Computed values

## CoPd7 in I4/mmm, (114) surface
RPBE results
E_ads(H) from RPBE: -0.40 eV

## monoclinic Ca9 O12 Sc2 in C2/m
HSE06 results
theoretical bandgap: 5.28 eV

## (0001)-oriented trigonal Pt5 Rh1 surface in P-3m1, differently terminated
r2SCAN results
γ_surf: 1.57 J/m2

## Cr2Ti2V2O9 in P-3c1
HSE06 results
average volume per atom: 10.0 Å³/atom

## triclinic Hf5 O9 S1 in P-1
HSE06 results
theoretical bandgap: 2.47 eV

## Hg3CdSn4(BO3)8 in R-3
r2SCAN+rVV10 results
net spin moment: 0.00 μ_B/atom

## (01-11)-oriented trigonal Au5 Bi2 Sb4 surface in P-3m1
r2SCAN+D4 results
E_vac − E_F: 4.50 eV

## triclinic Ag2 Cd1 Cu2 Mg1 Si2 Te8 in P1
DD-r2SCANH with spin-orbit coupling results
theoretical bandgap: 1.61 eV